First-principles data

When hcp Pt in P63/mmc is calculated with r2SCAN meta-GGA, the maximum ρλ over the transport axes is 5.66 ×10⁻¹⁶ Ω m².
We ran r2SCAN meta-GGA on Cu₂IrLa₈ in C2/m and found that its maximum ρλ over the transport axes is 31.6 ×10⁻¹⁶ Ω m².
We ran r2SCAN meta-GGA on Ag₃Ca in P6₃/mmc and found that its maximum ρλ over the transport axes is 13.1 ×10⁻¹⁶ Ω m².
We ran r2SCAN meta-GGA on FePd₆Zr in P4/mmm and found that its maximum ρλ over the transport axes is 32.7 ×10⁻¹⁶ Ω m² and its degree of spin polarization of the current is 42 %.
When CrCoIr3 in P-1 is calculated with r2SCAN meta-GGA, the maximum ρλ over the transport axes is 25.1 ×10⁻¹⁶ Ω m².
We ran r2SCAN meta-GGA on AgMnTi₂ in P4/mmm and found that its maximum ρλ over the transport axes is 15.5 ×10⁻¹⁶ Ω m².
When SrLa3Ga2 in Pmc21 is calculated with r2SCAN meta-GGA, the maximum ρλ over the transport axes is 90.5 ×10⁻¹⁶ Ω m² and the degree of spin polarization of the current is 79 %.
We ran r2SCAN meta-GGA on Au₆HfY₂ in C2/m and found that its maximum ρλ over the transport axes is 32.1 ×10⁻¹⁶ Ω m².
We ran r2SCAN meta-GGA on MgSe₆Y₅ in C2/m and found that its maximum ρλ over the transport axes is 29.3 ×10⁻¹⁶ Ω m².
We ran r2SCAN meta-GGA on Sc5GaSb2 in I4/mcm and found that its maximum ρλ over the transport axes is 52.8 ×10⁻¹⁶ Ω m² and its degree of spin polarization of the current is 3 %.
When Al₇Cu₅Np in Imm2 is calculated with r2SCAN meta-GGA, the maximum ρλ over the transport axes is 28.5 ×10⁻¹⁶ Ω m².
When Ir₅Ta₄Zr in P4/mmm is calculated with r2SCAN meta-GGA, the maximum ρλ over the transport axes is 10.1 ×10⁻¹⁶ Ω m².
When C₂PSnZr₄ in P6̄m2 is calculated with r2SCAN meta-GGA, the maximum ρλ over the transport axes is 72.7 ×10⁻¹⁶ Ω m².
When BaFeIrP₂ in I4̄m2 is calculated with r2SCAN meta-GGA, the maximum ρλ over the transport axes is 38.5 ×10⁻¹⁶ Ω m².
We ran r2SCAN meta-GGA on Ba₃GaPt₈ in R3m and found that its maximum ρλ over the transport axes is 29.1 ×10⁻¹⁶ Ω m².
We ran r²SCAN+rVV10 on As₂La₄SnTe in P2/m and found that its maximum ρλ over the transport axes is 92.7 ×10⁻¹⁶ Ω m².
When As₃GeLa₂Pt₄ in P4̄m2 is calculated with r2SCAN meta-GGA, the maximum ρλ over the transport axes is 34.1 ×10⁻¹⁶ Ω m².
We ran r²SCAN+U on CoPtRuO6 in P-31c and found that its maximum ρλ over the transport axes is 41.4 ×10⁻¹⁶ Ω m² and its degree of spin polarization of the current is -44 %.
We ran r2SCAN meta-GGA on Fe₅IrPt₄ in Pmmm and found that its maximum ρλ over the transport axes is 36.6 ×10⁻¹⁶ Ω m².
We ran r²SCAN+rVV10 on Ag2PoSe3 in C2/c and found that its maximum ρλ over the transport axes is 213 ×10⁻¹⁶ Ω m².
We ran r2SCAN meta-GGA on Si₃TiY in P6₃/mmc and found that its maximum ρλ over the transport axes is 28.6 ×10⁻¹⁶ Ω m².
We ran r2SCAN meta-GGA on AuCSc₂Y in P4/mmm and found that its maximum ρλ over the transport axes is 40.3 ×10⁻¹⁶ Ω m².
When V₈W₅ in R3̄m is calculated with r2SCAN meta-GGA, the maximum ρλ over the transport axes is 26.0 ×10⁻¹⁶ Ω m².
When HfNi₂Sn in P6₃/mmc is calculated with r2SCAN meta-GGA, the maximum ρλ over the transport axes is 19.5 ×10⁻¹⁶ Ω m².